Mo5Si3 (pentamolybdenum trisilicide) (I4/mcm, tetragonal), W5Si3 prototype, fully relaxed shear in the (010)[001] slip system; DFT (r2SCAN); Mo-Si bond length (most elongated bond of this type) under a shear strain of 17.5% 3.129 angstrom; Mo-Si bond length (most elongated bond of this type) under a shear strain of 21% 3.241 angstrom; Mo-Si bond length (most elongated bond of this type) under a shear strain of 24.5% 3.352 angstrom; Mo-Si bond length (most elongated bond of this type) under a shear strain of 28% 3.460 angstrom; Mo-Si bond length (most elongated bond of this type) under a shear strain of 31.5% 3.648 angstrom